Computed values

Pb2ZrTiO6 [P4mm] by GGA-PBEsol -> shear modulus (Hill average) 45.49 GPa, Young's modulus (Hill average) 120.4 GPa, elastic constant C11 247.0 GPa, elastic constant C12 81.13 GPa, elastic constant C13 83.63 GPa [experiment: PbZr0.5Ti0.5O3 (alloy): shear modulus = 30 GPa (ceramic, sample possibly porous)]